Simulation summary

We ran rSCAN on the Al5P2As3(11-20) surface [R3m] (t_film = 6.0 Å) and found that its ionization potential is 5.70 eV.
When the (100) surface of Zn5S4Te [I-4m2] (7.8 Å film) is calculated with PBEsol, the ionization potential is 5.04 eV.
We ran LDA on the (11-20) surface of CsICl2 [R-3m] (15.0 Å film) and found that its ionization potential is 5.83 eV.
We ran PBE0@PBE on an isolated sheet of 4H-PbI2 [P63mc] (1 layer thick) and found that its ionization potential is 7.24 eV.
When the (11-20) surface of Pb3S2Se [P-3m1] (4.2 Å film) is calculated with LAK, the ionization potential is 4.92 eV.
We ran PBEsol on the InGaAlAs3(11-20) surface [P3m1] (t_film = 8.2 Å) and found that its ionization potential is 5.11 eV.
When the wurtzite GaP(11-20) surface (t_film = 9.6 Å) is calculated with HSE06@PBE, the ionization potential is 5.90 eV. In the lab, GaP (F-43m) shows an ionisation energy of 6.05 eV.
When the KNbS2(11-20) surface [P63/mmc] (t_film = 6.8 Å) is calculated with PBEsol, the ionization potential is 2.59 eV.
We ran HSE06@PBE on an isolated sheet of BN [Fmm2] (1 layer thick) and found that its ionization potential is 6.63 eV.
We ran PW91 on the cubic SrF2(111) surface [Fm-3m] (t_film = 10.0 Å) and found that its ionization potential is 7.26 eV. When SrF2 (Fm-3m) is measured, the ionisation energy is 10.96 eV (printed as work function, Fermi energy plus half the gap).
When a sheet of Bi3SbTe6 is calculated with PBE, the ionization potential is 5.17 eV.
When the InGaP2(100) surface [Pmn21] (t_film = 4.0 Å) is calculated with PBEsol, the ionization potential is 5.70 eV.
When a (001) slab of ZrTiO4 (t_film ≈ 8 Å, surface ∥ parent {001}_tet) is calculated with PBEsol, the ionization potential is 6.26 eV.
We ran r2SCAN on the AgLiCl2(10-10) surface [R-3m] (t_film = 7.5 Å) and found that its ionization potential is 6.60 eV.
When the (100) surface of ThOSe [P4/nmm] (4.0 Å film) is calculated with HSE06, the ionization potential is 6.63 eV.
When the Pb2SeTe(11-20) surface [R-3m] (t_film = 8.9 Å) is calculated with LAK, the ionization potential is 4.85 eV.